{"formula": "MnCoPt6", "sg": "P4mm", "case": "+1.5% uniaxial strain along [100], other dimensions held", "xc": "PET-OMat-S (machine-learned potential)", "energy relative to the unstrained cell [meV/atom]": 2.743, "uniaxial stress, positive in tension [GPa]": 3.886}